[AM05] cubic Co2 Hf1 [Fd-3m], -1% isotropic strain within the (001) plane: magnetization M = 0.15 μ_B/atom
[HSE06] triclinic Nb1 O5 Ta1 [P1], P1 configuration, 33% heteroatomic pairs (remark: doubtful: the cells may differ in a second way, such as a distortion that only some of them made, so their differences needn't come from the stated change): computed bandgap energy = 3.74 eV
[LDA] orthorhombic Ge2 O8 Si1 Zr1 [Cmm2]: E_f = -2.60 eV/atom
[rev-vdW-DF2] GeSb2Se4, sheet: a-axis length = 3.991 Å, mean nearest-neighbor separation = 2.785 Å, vertical height h between the lowest and highest atoms = 10.53 Å
[HSE06] Se1 Te1 Zr1, two-dimensional crystal: computed direct band gap = 1.056 eV
[PBEsol] tetragonal Al1 Cu1 Ni1 Rh1 [P4mm]: electronic density of states near the Fermi level (within about 0.2 eV) = 0.728 states/eV per atom, Fermi velocity averaged over the Fermi surface = 2.921 10⁵ m/s
[rev-vdW-DF2] trigonal ordered In0.25Ga0.75Te [P3m1]: electronic density of states near the Fermi level (within about 0.2 eV) = 0.023 states/eV per atom
[PET-OMat-S (machine-learned potential)] hexagonal Ag1 Co3 [P-6m2]: E_f = 0.25 eV/atom
[PET-OMAD-S+D3(BJ) (machine-learned potential)] hexagonal Hg1 Pb1 Se1 Te1 [P63mc]: shear modulus (VRH average) = 7.69 GPa, modulus of elasticity (Hill average) = 20.93 GPa, second-order elastic constant C11 = 41.18 GPa, second-order elastic constant C12 = 20.40 GPa, second-order elastic constant C13 = 13.38 GPa, second-order elastic constant C33 = 49.29 GPa
[PBEsol] tetragonal Co2 Ru1 Ta1 [P4/mmm]: lowest ω_opt(Γ) (< 0 if imaginary) = 141.9 cm⁻¹
[PBEsol] rhombohedral ordered Ge0.9Si0.1 [R3m]: computed bandgap energy = 0.00 eV
[rev-vdW-DF2] hexagonal B1 N2 Sc1 [P-6m2]: volume per atom = 10.9 Å^3/atom